crystal, symmetry, case, functional, remark, result
antimony selenide (Sb2Se3), -, "Bi at the Se position (BiSe) (site 1 of 2) in a sheet, sublattice concentration 1/18", HSE06, doubtful: it includes the strain energy of another functional's geometry, substitutional energy 1.7 eV
ZrReS4, "C2/m, #12", "nanosheet, 2-layer stack", BEEF-vdW, -, DOS within ~0.2 eV of EF 0.373 states/eV per atom
discandium carbide (Sc2C), "P-3m1, #164", "Mg at the Sc position (MgSc), sublattice concentration 1/18", MS1, -, DOS within ~0.4 eV of EF 0.658 states/eV per atom
K4Sr3CdBi4, "I-42m, #121", -, HSE06, -, calculated VBM–CBM gap 0.9 eV
IrCu2Al4, "Cmmm, #65", "neutral missing Cu atom (VCu), pure-element reservoirs, 28-atom supercell", PBEsol, -, formation energy E_f 0.9 eV
YNiF5, C2/c, "(100) surface, 8.1 Å film", r²SCAN, not the ground state, VBM depth below vacuum 7.5 eV
Ba8Pt3Pd2, "C2/m, #12", -, r²SCAN, -, min. internuclear distance 3.053 Å
CaAuSb, "P63mc, #186", -, r²SCAN, -, min. optical phonon freq. at Γ (imag. as negative) 46.36 cm^-1
Ni2AuCu8, "C2/m, #12", "(001)-oriented surface, 5.5 Å slab", HSE06, -, calculated VBM–CBM gap 0.0 eV
L12 Ag3In, -, "Bi at the Ag position (BiAg), sublattice concentration 1/24", LDA, doubtful: it includes the strain energy of another functional's geometry, substitutional energy 1.1 eV
MgBe2Te3, "Cc, #9", -, HSE06, -, calculated lowest direct bandgap 3.089 eV
GaB2P3, "Imm2, #44", "(100)-oriented surface, 8.4 Å slab", HISS, -, calculated VBM–CBM gap 1.8 eV
TlPdF3, Pm-3m, "neutral F vacancy, 40-atom cell, from the pure elements", r²SCAN, -, formation energy E_f 3.0 eV
Zn3GaO4, "I-42m, #121", -, AM05, -, DOS within ~0.4 eV of EF 0.106 states/eV per atom
BaPtIrGe2, I-4m2, "neutral Pt-on-Ir antisite, 25-atom cell", HSE06, -, DOS within ~0.4 eV of EF 0.364 states/eV per atom
PtPdCu2, -, "thin (110)-oriented layer, ≈8 Å thick, Cu → Mg substitution at the outermost Cu sites", HSE06, -, calculated VBM–CBM gap 0.0 eV